First-principles data

Q: What does HSE06 on r²SCAN geometries give for a single interstitial Sn atom in a-La$_2$O$_3$ (in charge state +2, mean value across supercells) (remark: not checked against measurements; a learned potential made the glass; a saddle is unconfirmed; a lower path may be missing; the glass settles at the lowest site, which raises the barrier)?
A: The ΔE‡ for 10 Å migration from the lowest-energy site is 5.07 eV.

Task: estimate the DFT (r2SCAN) result for an extra Sr atom in amorphous sp²-bonded BN (charge +2, mean over cells) (remark: not checked against measurements; the glass is a bond-switching model; the glass settles at the lowest site, which raises the barrier).
Answer: ΔE‡ for 10 Å migration from the lowest-energy site 2.96 eV

Task: estimate the DFT (r2SCAN) result for an extra Zn atom in amorphous SrTiO3 (charge +2, mean over cells) (remark: not checked against measurements; a learned potential made the glass).
Answer: ΔE‡ for 10 Å migration from the lowest-energy site 1.81 eV

Q: What does HSE06 on r²SCAN geometries give for a single interstitial Nb atom in a-Si$_3$N$_4$ (in charge state 0, mean value across supercells) (remark: not checked against measurements; a learned potential made the glass; an electronic state is unsure; the guest binds to a flaw of the glass in some cells; a lower path may be missing)?
A: The ΔE‡ for 10 Å migration from the lowest-energy site is 4.87 eV.

Task: estimate the DFT (r2SCAN) result for a single interstitial Hf atom in a-InGaZnO$_4$ (in charge state +4, mean value across supercells) (remark: not checked against measurements; a learned potential made the glass; a lower path may be missing).
Answer: ΔE‡ for 10 Å migration from the lowest-energy site 4.47 eV

Q: What does HSE06 on r²SCAN geometries give for a single interstitial K atom in a-TeO$_2$ (in charge state +1, mean value across supercells) (remark: not checked against measurements; a learned potential made the glass; a lower path may be missing)?
A: The ΔE‡ for 10 Å migration from the lowest-energy site is 1.68 eV.

Task: estimate the HSE06 on r²SCAN geometries result for an extra Ni atom in amorphous silicon oxycarbide with 9% C and no H (charge 0, mean over cells) (remark: not checked against measurements; the glass is a bond-switching model).
Answer: ΔE‡ for 10 Å migration from the lowest-energy site 2.30 eV

Task: estimate the DD-PBE0 on r²SCAN geometries result for Ni interstitial in hydrogenated amorphous silicon carbonitride (a-SiCN:H, 21 at.% H) (in charge state 0, mean value across supercells) (remark: not checked against measurements; the glass is a bond-switching model; the guest binds to a flaw of the glass in some cells).
Answer: ΔE‡ for 10 Å migration from the lowest-energy site 2.24 eV